DFT results

diamond-cubic germanium (#227), substitutional gold by HSE (remark: an unsure finite-size correction; unreliable, as a larger cell changes the relaxation energy greatly; this method missed its lab check on levels) => mean phonon energy (electron capture at charge 0) 22 meV
zincblende gallium(III) arsenide (#216), phosphorus replacing gallium by r2SCAN with HSE06 band edges (remark: unreliable, as a larger cell changes the relaxation energy greatly) => mean phonon energy (electron capture at charge +2) 23 meV
zincblende GeSi, manganese replacing germanium by DD-RSH-CAM (remark: unreliable, as a larger cell changes the relaxation energy greatly; this method missed its lab check on levels) => mean phonon energy (electron capture at charge 0) 34 meV
c-silicon, substitutional iridium by r2SCAN with HSE06 band edges (remark: unreliable, as a larger cell changes the relaxation energy greatly) => mean phonon energy (hole capture at charge 0) 35 meV
2H-tungsten diselenide (#194), fluorine replacing selenium by DD-RSH-CAM (remark: unreliable, as a larger cell changes the relaxation energy greatly; this method missed its lab check on levels) => mean phonon energy (electron capture at charge +1) 16 meV
B3 aluminum antimonide, carbon interstitial by DD-RSH-CAM (remark: a lower state may be missing; a charge may not be stable; unreliable, as a larger cell changes the relaxation energy greatly; this method missed its lab check on levels) => mean phonon energy (hole capture at charge -1) 25 meV
zincblende boron phosphide, lanthanum replacing boron by r2SCAN with HSE06 band edges (remark: not converged with the cell's size; unreliable, as a larger cell changes the relaxation energy greatly) => mean phonon energy (electron capture at charge +1) 49 meV